RhCo (No. 99) by DFT (r2SCAN) -> computed band gap 0.00 eV